Compound, Space group, System, Theory, Remark, Result
B2 MnRh, -, -, MS2, -, calculated band gap 0.00 eV
GaAl₂Sb₃, I4̄m2, "ε_[001] = +1%, uniaxial", PBEsol, -, electron effective mass m* 0.07 m₀
PbSc2ZrO6, R32, at 16 GPa, HSEsol, -, calculated smallest valence-to-conduction band gap at the same k-point 3.046 eV
Nb3Zr2N5, R-3m, -, PBE, doubtful: it includes the strain energy of another functional's geometry, formation energy from the elements -1.21 eV per atom